Computed values

| crystal | space group | case | method | remark | average spacing between neighboring layers [Å] |
|---|---|---|---|---|---|
| NiSeS | R-3m, rhombohedral | isolated sheet, 2-layer-thick film | r²SCAN+D3(BJ) | doubtful | 9.824 |
| HfVSe4 | P2_1/m, monoclinic | - | r²SCAN+D3(BJ) | - | 6.167 |